With r2SCANh, we obtain for alpha-Bi2O3 in P21/c a net spin moment of 0.00 μ_B/atom. With r2SCAN+rVV10, we obtain for cubic ordered K0.75Li0.25MgTeCl in P-43m, #215 a net spin moment of 0.00 μ_B/atom. Calculations on Hf2Si2SbSe in P4/nmm with r²SCAN yield a net spin moment of 0.00 μ_B/atom. Calculations on monoclinic N6Zn in P2_1/c, #14 with r2SCAN+rVV10 yield a net spin moment of 0.00 μ_B/atom. With r²SCAN, we obtain for Ti3Cu4Sn4 in P-43m a net spin moment of 0.00 μ_B/atom. Calculations on Ba2MgO3 in C2/c with r2SCAN+rVV10 yield a net spin moment of 0.00 μ_B/atom. Calculations on orthorhombic Ba10Cu3La2N6O6 in Immm, #71 with GGA-PBEsol yield a net spin moment of 0.00 μ_B/atom. With r²SCAN, we obtain for Sr5In in P21/c a net spin moment of 0.14 μ_B/atom. With HSE06, we obtain for SrBePF in P4/nmm a net spin moment of 0.00 μ_B/atom. With r²SCAN, we obtain for orthorhombic GaIrTb in Pnma, #62 (remark: 4f moments left out) a net spin moment of 0.00 μ_B/atom. Calculations on monoclinic Ni2PtV2 in C2/m, #12 with r²SCAN yield a net spin moment of 0.00 μ_B/atom. With r²SCAN, we obtain for trigonal AlCu8 in P-31m, #162 a net spin moment of 0.00 μ_B/atom. With r²SCAN, we obtain for rhombohedral GeLaO6ScSr in R3, #146 a net spin moment of 0.00 μ_B/atom. Calculations on orthorhombic Hf16IrNbO48Ti6 in Cmmm, #65 with r2SCANh yield a net spin moment of 0.00 μ_B/atom. Calculations on monoclinic MgNa2O12Si4Sn in C2, #5 with r²SCAN yield a net spin moment of 0.00 μ_B/atom. With r²SCAN, we obtain for rhombohedral B2CN3NdTh in R32, #155 (remark: 4f moments left out) a net spin moment of 0.00 μ_B/atom. Calculations on β-NNb2 with r²SCAN yield a net spin moment of 0.00 μ_B/atom. With r2SCAN+rVV10, we obtain for Bi7RuO8(NO3)8 in P2 a net spin moment of 0.10 μ_B/atom. Calculations on tetragonal Cl4Th in I4_1/amd, #141 with r²SCAN yield a net spin moment of 0.00 μ_B/atom. Calculations on tetragonal GeHfO6Sr2 in I4_1/amd, #141 with GGA-PBEsol yield a net spin moment of 0.00 μ_B/atom. With r²SCAN, we obtain for tetragonal Ag2As4Ga3 in P-4m2, #115 a net spin moment of 0.00 μ_B/atom. Calculations on orthorhombic GeSbSiTeZr2 in Pmm2, #25 with r²SCAN yield a net spin moment of 0.00 μ_B/atom. With r2SCAN+rVV10, we obtain for monoclinic SbTe in Pm, #6 a net spin moment of 0.00 μ_B/atom. With GGA-PBEsol, we obtain for tetragonal SbSnTa6W5 in P4mm, #99 a net spin moment of 0.00 μ_B/atom.